First-principles data

1. Hg₃MgSeTe₃ [Pmm2]: hybrid DFT (HSE06) theoretical E_gap 0.57 eV
2. RuSbAs [P21/c], (100) surface, 10.8 Å film: HISS+SOC theoretical E_gap 0.00 eV
3. CoMnTi₄ [P2/m]: hybrid DFT (HSE06) theoretical E_gap 0.00 eV
4. InAlMg₆Sr [P4mm]: DFT (r2SCAN) theoretical E_gap 0.00 eV
5. PbTiCaO₅ [P1̄]: M08-HX theoretical E_gap 5.69 eV
6. GaRhSr₂(112̄0) [R3m], 4.3 Å film: hybrid DFT (HSE06) theoretical E_gap 0.00 eV
7. Bi₂Ag₂Ba(1 0 0) [P4/nmm], 7.4 Å film: HSE12s theoretical E_gap 0.00 eV
8. Ti₂V₂O₇ [C2/m]: DFT (r2SCAN) theoretical E_gap 0.55 eV
9. HfSn2PtSe8 [Cm], sheet, 2 layers: r2SCAN+rVV10 theoretical E_gap 0.91 eV
10. Sn₃PtIr₂La₃(101̄0) [P6̄2m], 19.4 Å film: HSE12s theoretical E_gap 0.00 eV
11. Cd₅S₂Se₃ [Imm2]: hybrid DFT (HSE06) theoretical E_gap 1.63 eV
12. La₃NPBi(0 0 1) [P2₁/m], 9.3 Å film: hybrid DFT (HSE06) theoretical E_gap 0.18 eV
13. MnAu8Cu2 [C2/m]: AM05 theoretical E_gap 0.00 eV
14. Cd3Se2Te [Cc], (010) surface, 11.4 Å film: r2SCAN+rVV10 theoretical E_gap 1.50 eV
15. CrB-type VB(1 0 0), 7.5 Å film: hybrid DFT (HSE06) theoretical E_gap 0.00 eV; vs experiment: bulk VB (Cmcm): band gap = 0 eV (metallic, no gap)
16. SnZrS₄ [Pmc2₁], 2D form, 1 layer: HISS theoretical E_gap 1.59 eV